Computed values

gaseous SiMe2(OSiH3), name: dimethyl(siloxo)silicon | ωB97M-V//ωB97X-D3(BJ) | Si 3p component of the MO hosting the attached electron after geometry relaxation of the anion 54 % | Si 3s component of the MO hosting the attached electron after geometry relaxation of the anion 20 % | O 2p component of the MO hosting the attached electron after geometry relaxation of the anion 6 % | H 1s component of the MO hosting the attached electron after geometry relaxation of the anion 6 % | C 2p component of the MO hosting the attached electron after geometry relaxation of the anion 6 % | excess-electron MO fraction outside the free atoms' occupied AO shells (optimized anion) 4 %
low-density non-crystalline InGaZnO4 (mass density 5.53 g/cm³), O atom (bonded to 1 In, 1 Ga and 1 Zn; 3.19 Å from the defect) at interstitial H (charge +1; as a hydroxyl; nearest metals Zn at 2.5 Å, In at 2.6 Å, In at 2.6 Å, In at 2.7 Å and Ga at 2.9 Å) | r²SCAN (remark: not checked against measurements; a learned potential made the glass; without the cell's charged background, about 0.2 eV higher per unit of positive charge; with the core hole its sign may differ) | O 1s XPS binding energy shift (initial-state approximation) referenced to the mean of all O sites in the defect-free film -0.22 eV | initial-state contribution to the O 1s binding energy shift, referenced to the same atom with no defect present -0.04 eV
alpha-WSi2 | r²SCAN (remark: not checked against measurements) | squared Drude plasma frequency (ħω_p)² along a 6.86 eV² | cc component of the squared intraband plasma frequency, (ħω_p,cc)² 8.59 eV²
cubic LiPtGa2 (Fm-3m) | r²SCAN (remark: not checked against measurements) | SF,open/SF,total 98 % | closed hole pocket share of the Fermi surface area 2 %
atomic O adsorbed on Si-terminated CoSi2(111) precovered with 16.1 Si per nm², in-plane cell area 1.12 nm² | rev-vdW-DF2 | minimum adsorbate–surface O–Si distance 1.64 Å
cubic NiAl (Pm-3m), titanium diffusion by exchange with a vacancy, replacing aluminum, with an aluminum-site vacancy as its partner | PBEsol on r2SCAN geometries (remark: the same calculation in r2SCAN missed its lab check; an upper bound) | diffusion activation energy at constant vacancy concentration 1.87 eV
the aqueous conversion of [Ru(C3H2O4)(H2O)4] (octahedral, singlet, ligand bound by 2 carboxyl O) to [Ru(C3H2O4)(H2O)5] (octahedral, singlet, ligand bound by 1 carboxyl O), balanced by liquid water; ligand, in any protonation state: malonate | ωB97M-V/SMD//B3LYP-D4 with 12 explicit outer waters and a learned potential's vibrations (remark: not checked against measurements; unsure by about 10 kJ/mol) | standard free energy change ΔG° at 25 °C 14.0 kJ/mol
a free-standing (0001) film of 6 cation layers cut from wurtzite (P63mc) AlN, bare | r2SCAN+rVV10 (remark: not checked against measurements; unsure, as the film's gap is nearly or fully closed in r2SCAN+rVV10; only metastable; rough) | triplet–singlet energy difference (positive when the singlet is lower) 2.0 eV
gaseous Te(NH2)⁺, triplet, cation of: amidotellurium | ωB97X-D3(BJ) (remark: a ground state's spin is unsure) | ZPE correction 0.656 eV
gas-phase reaction SnH3(NiPr2) → SnH2 + HNiPr2 | ωB97M-V//PBE0-D3(BJ) (remark: not checked against measurements) | reaction enthalpy at 298 K 58.0 kJ/mol | reaction free energy at 298 K and 1 bar 9 kJ/mol | reaction free energy at 500 K and 1 bar -25 kJ/mol | reaction free energy at 700 K and 1 bar -57 kJ/mol
LiNbO3 (R3c), LiNbO3-type structure, in shear on (0001) along [2-1-10], other stresses relaxed | r²SCAN | strain normal to the shear plane at 14.8% shear strain 1.9 % | strain normal to the shear plane at 15.8% shear strain 2.2 % | strain normal to the shear plane at 17.5% shear strain 2.7 %
ZrO2 in the tetragonal P42/nmc structure with Sc replacing 6.25% of the cations, charge-balanced by vacancies on 1.56% of the O sites, -1% biaxial strain relative to the polar phase's (001) plane, lowest-energy orientation for this phase, one Zr30Sc2O63 SQS cell | r2SCAN+rVV10 | average Born effective charge of Sc 3.98 e | average Born effective charge of Zr 5.42 e | average Born effective charge of O -2.71 e
Sr single atom + V_S(top) in free-standing 1H-MoS2 monolayer | r2SCAN+rVV10 (remark: this method missed its lab check) | adsorption energy at the most stable site, relative to the isolated atom (positive = bound) 4.43 eV | most favourable site energy per Sr atom relative to bulk Sr -2.45 eV | most favourable site energy, adatom on the perfect sheet taken as zero -2.70 eV
tetragonal (P42/nmc) Hf0.5Zr0.5O2 with Sc on 12.5% of the cation sites and compensating vacancies on 3.12% of the O sites, stress-free, one quasi-random Hf14Zr14Sc4O62 cell | HSE06 (remark: not checked against measurements) | theoretical energy gap (counting any defect levels) 5.77 eV
Br/MoSi2(112) (tetragonal, Si termination, O precoverage 12.1 nm⁻²), in-plane cell area 1.24 nm² | optB88-vdW//rev-vdW-DF2 (remark: the same calculation in rev-vdW-DF2 missed its lab check on clean surfaces; the surface itself rearranges; the layer has a lower arrangement that the search missed; may include a further rebuilding of the surface) | E_ads (negative if bound) -2.92 eV | ΔE_ads relative to the clean surface (positive = weaker adsorption) 0.34 eV
cubic Si (Fd-3m), Na interstitial at the (111) intrinsic stacking fault, charge state +1 | r2SCAN (VASP) (remark: not checked against measurements) | segregation energy at the lowest-energy site in the fault (negative = bound) -0.730 eV
4H-SiC (P63mc), carbon vacancy complexed with a substitutional boron impurity at the carbon site, 4H polytype, charge -1, on the C site with 4 Si at 1.89 Å, atom: B with 4 Si at 1.92 to 1.99 Å, part of the defect | HSE06 ΔSCF on r2SCAN geometries (remark: such values missed their lab check, which had only other elements) | ΔEB(B 1s) relative to B_Si (q = -1) -3.43 eV
gaseous HfF(NH3), name: amminefluorohafnium | CCSD(T)//ωB97X-D3(BJ) (remark: not checked against measurements; a ground state's spin is unsure; more diffuse functions might bind the anion more) | AEA 0.19 eV | first VDE of the corresponding monoanion 0.18 eV
amorphous WO3 with an OH density of 4.1 nm⁻², as a model of native W oxide, reaction OH* + H2 → H* + H2O, A = 1.46 nm² per cell | rev-vdW-DF2//r2SCAN+rVV10 (remark: not checked against measurements; one patch of a glass that a learned potential made) | reaction energy from the separated reactants to the separated products 1.17 eV
second intermediate in the aqueous cleavage of the Si-N bond of Si(NH2)3-NHSi(NH2)3 (a cluster model of silicon nitride) by acid hydrolysis with H3O⁺, 3 further explicit waters, etchant at 1 mol/L, associative path; at this point: adduct | B3LYP-D4/C-PCM | r(Si–N_leaving) 1.765 Å | length of the new Si-O bond 1.732 Å | angle θ between the newly formed bond and the bond to the leaving group (LG) 96 deg
one N atom replacing one Al atom 4.0 Å under the Al-terminated (110) face of Al3Ta, structural relaxation displaces nitrogen from the site | r2SCAN+rVV10 on rescaled rev-vdW-DF2 geometries (remark: the same calculation in rev-vdW-DF2 missed its lab check on pure metals) | N-on-Al defect formation energy E_f (chemical potentials: gas-phase NH3 − 3/2 H2 for N, elemental solid for Al) 2.10 eV
RuCl(CO)3 adsorbed on Al-terminated RuAl(100) | r2SCAN+rVV10//rev-vdW-DF2 (remark: the same calculation in rev-vdW-DF2 missed its lab check; some starts fell apart, so it may be short-lived) | E_form (ref. Ru(s), CH4(g), H2O(g), HCl(g), H2(g)) 3.43 eV
gas-phase dissociative electron attachment e⁻ + HfBr(NMe2)3 → HfBr(NMe2)2 + NMe2⁻ | r2SCAN-D4//ωB97X-D3(BJ) (remark: not checked against measurements) | thermochemical reaction threshold ΔE(0 K) 3.59 eV
adsorbed SiH4 on the Ru/Si-terminated (110) surface of CsCl-type RuSi | rev-vdW-DF2 (remark: some starts fell apart, so it may be short-lived) | ΔZPE_ads 0.02 eV | net QTAIM charge on the adsorbate 0.07 e | work function shift on adsorption at 1 adsorbate per 0.97 nm² -0.22 eV | harmonic ν_max of the adsorbate 2135 1/cm